We ran optB88-vdW//r²SCAN+rVV10 on bis(cyclopentadienyl)ruthenium adsorbed on H-terminated Si(110) (one H per top-layer Si atom) (lateral cell area: 1.25 nm²) (remark: not checked against measurements) and found that its molecular adsorption energy (negative if bound) is -0.55 eV. When the reaction O-H* + SiH2I2 → O-SiH2I* + HI at a full inhibitor layer of (dimethylamino)trimethylsilane (bound by SiMe3(NMe2) + H* → SiC3H9* + C2H7N; 2.8 per nm²) on amorphous SiO2 surface bearing 4.1 OH groups per nm² (1.45 nm² periodic slab, gas held at 10 Pa) is calculated with transition-state theory on ωB97M-V//r²SCAN+rVV10 (remark: not checked against measurements; one patch of a glass that a learned potential made; the slab has a lower form; with estimated vibrations), the log10 of the net rate per site in s⁻¹, ignoring competing reactions (250 °C) is -10.8, the log10 of the net rate per site in s⁻¹, ignoring competing reactions (400 °C) is -8.6 and the log10 of the net rate per site in s⁻¹, ignoring competing reactions (550 °C) is -7.2.